formula & symmetry & case & theory & remark & result \\
\hline
amorphous WO3 with 4.1 OH per nm² (a model of tungsten's native oxide) & - & reaction EtOH → OEt* + H* (by O-H scission; EtOH = ethanol), 1.46 nm² cell, gas at 10 Pa & transition-state theory on r2SCAN+rVV10 & this method missed its lab check on sticking probabilities; one patch of a glass that a learned potential made; with estimated vibrations & Arrhenius activation energy of the reaction from the adsorbed state at 250 °C 1.06 eV; base-10 logarithm of the Arrhenius A factor for reaction from the adsorbed precursor state in s⁻¹ at 250 °C 13.5; log10 of the surface reaction rate constant relative to the adsorbed state, k in s⁻¹, T = 250 °C 3.3; log10 of the reverse rate constant in s⁻¹ at 250 °C 5.5; base-10 logarithm of the per-site forward rate in s⁻¹ at 250 °C, assuming no reverse reaction -1.4 \\
bridged organosilica glass (SiCOH) with 25% CH$_{2}$ and 75% O bridges (simulated as Si$_{32}$C$_{16}$O$_{48}$H$_{32}$) & - & one NH3 molecule, at one cell's bottleneck, centred 1.67 Å from the nearest atom of the undisturbed glass, closest contact H to O 2.08 Å & r2SCAN+rVV10 & not checked against measurements; the glass is a bond-switching model & percolation barrier for permeation through the glass, measured from the free gas 0.02 eV; E$_{TS}$ − E$_{min}$ for diffusion (TS: highest point of the easiest path through the glass, min: lowest-energy site) 0.46 eV; zero-point contribution to the permeation barrier 0.08 eV \\
monoclinic ZrO2 & P21/c & N on O's site, charge 0, spin 1/2, on the O site with 3 Zr at a mean 2.09 Å, about C1 symmetry, nucleus: Zr with 6 O at 2.05 to 2.27 Å and 1 N at 2.12 Å, 2.12 Å from the atom with the most spin & r2SCAN on HSE06 geometries & this charge is never the stable one; the isotropic part is numerically unsure by about 3 MHz; the isotropic part lacks core polarization; in a test radical the isotropic part was over 25% off the all-electron value & isotropic component of the ⁹¹Zr hyperfine tensor 14.8 MHz \\
CCC(C)O adsorbed on the Ru (10$\bar{1}$1) facet & - & - & RPBE//rev-vdW-DF2 & the same calculation in rev-vdW-DF2 missed its lab check & formation energy w.r.t. CH$_{4}$(g) + H$_{2}$O(g) + H$_{2}$(g) 6.50 eV \\